4H-silicon carbide, boron atom occupying a carbon lattice site next to a magnesium atom occupying a silicon lattice site, 4H polytype, charge -2, spin 1/2, on the quasi-cubic site of C and the quasi-cubic site of Si, about C3v symmetry, nucleus: Si with 1 B at 1.89 Å and 3 C at 1.89 to 1.92 Å, 1.89 Å from the atom with the most spin, mean of 3 alike / r²SCAN on HSE06 geometries (remark: the isotropic part lacks core polarization) / ²⁹Si isotropic hyperfine coupling constant 29.2 MHz / ²⁹Si anisotropic hyperfine parameter b (with A∥ = a + 2b) 1.41 MHz
low quartz (silica), aluminum atom occupying a silicon lattice site next to a hafnium atom occupying a silicon lattice site, charge 0, spin 1/2, about C1 symmetry, nucleus: Si with 4 O at 1.60 to 1.62 Å, 3.48 Å from the atom with the most spin / DD-PBE0 on HSE06 geometries (remark: HSE06, which gave the structure, may spread the hole too far; the isotropic part lacks core polarization) / ²⁹Si isotropic hyperfine coupling constant 9.55 MHz / ²⁹Si anisotropic hyperfine parameter b (with A∥ = a + 2b) -0.67 MHz
c-silicon, substitutional selenium atom next to the fluorine interstitial, charge 0, spin 1/2, about Cs symmetry, nucleus: Si with 3 Si at 2.34 to 2.35 Å and 1 Se at 2.42 Å, with the most spin, mean of 2 alike / r²SCAN on HSE06 geometries (remark: probably depends on the cell's size; sensitive to the k-mesh; the isotropic part lacks core polarization) / ²⁹Si isotropic hyperfine coupling constant -11.1 MHz / ²⁹Si anisotropic hyperfine parameter b (with A∥ = a + 2b) -6.94 MHz
hafnon (hafnium silicate), tin atom occupying a hafnium lattice site, charge -1, spin 1/2, about D2d symmetry, nucleus: Si with 4 O at 1.61 to 1.63 Å, 3.02 Å from the atom with the most spin, mean of 2 alike / r²SCAN on HSE06 geometries (remark: this charge is never the stable one; the isotropic part lacks core polarization) / ²⁹Si isotropic hyperfine coupling constant 2.67 MHz / ²⁹Si anisotropic hyperfine parameter b (with A∥ = a + 2b) -0.77 MHz
beta-silicon nitride in P63/m, no. 176, hafnium atom occupying a silicon lattice site next to a hafnium atom occupying a silicon lattice site, charge -1, spin 1/2, about C1 symmetry, nucleus: Si with 4 N at 1.67 to 1.77 Å, 3.07 Å from the atom with the most spin / PBEsol on HSE06 geometries (remark: the isotropic part lacks core polarization) / ²⁹Si isotropic hyperfine coupling constant -19.6 MHz / ²⁹Si anisotropic hyperfine parameter b (with A∥ = a + 2b) -1.77 MHz
zinc-blende SiGe, chromium atom occupying a silicon lattice site, an ordered alloy, charge 0, spin 1, about Td symmetry, nucleus: Si with 4 Ge at 2.40 Å, 7.86 Å from the atom with the most spin, mean of 12 alike / r²SCAN on HSE06 geometries (remark: may be spin-contaminated; the isotropic part lacks core polarization) / ²⁹Si isotropic hyperfine coupling constant 2.36 MHz / ²⁹Si anisotropic hyperfine parameter b (with A∥ = a + 2b) 0.60 MHz